{"compound": "BaMgSe2", "space_group": "P63/mmc, no. 194", "method": "MACE-MPA-0 (machine-learned potential)", "wavenumber of the lowest-lying optical phonon at the Brillouin zone centre (negative if imaginary) [cm⁻¹]": 43.84}
{"compound": "SrAg2Cu", "space_group": "R3m, no. 160", "method": "MACE-MPA-0 (machine-learned potential)", "wavenumber of the lowest-lying optical phonon at the Brillouin zone centre (negative if imaginary) [cm⁻¹]": 57.22}
{"compound": "ordered Ta0.125Nb0.875", "space_group": "P4/mmm, no. 123", "method": "rMGGAC", "DOS within ~0.2 eV of E_F [states/eV per atom]": 1.440}
{"compound": "V4MoAl", "space_group": "P4/mmm, no. 123", "system": "at 6 GPa", "method": "HSE06", "DOS within ~0.2 eV of E_F [states/eV per atom]": 0.523}
{"compound": "Ga3AlAs2Bi2", "space_group": "P3m1", "method": "PET-OMat-S (machine-learned potential)", "remark": "without LO-TO splitting", "maximum zone-center phonon frequency (no LO-TO splitting) [cm⁻¹]": 324}
{"compound": "NbPd2Zn", "space_group": "I4/mmm", "method": "MACE-MPA-0 (machine-learned potential)", "polycrystalline shear modulus in the Voigt-Reuss-Hill approximation [GPa]": 51.59, "VRH Young's modulus [GPa]": 139.3, "second-order elastic constant C11 [GPa]": 182.3, "second-order elastic constant C12 [GPa]": 143.9, "second-order elastic constant C13 [GPa]": 129.5, "second-order elastic constant C33 [GPa]": 225.5}
{"compound": "sulfur(IV) oxide", "space_group": "P21, no. 4", "system": "at 1.5 GPa", "method": "rVV10", "wavenumber of the lowest-lying optical phonon at the Brillouin zone centre (negative if imaginary) [cm⁻¹]": 74.21}
{"compound": "AlBN2", "space_group": "Pm, no. 6", "system": "at 5 GPa", "method": "r²SCAN+rVV10", "longest Al–X distance (X = first-shell neighbor) [Å]": 1.952, "volume change [%]": -4.829}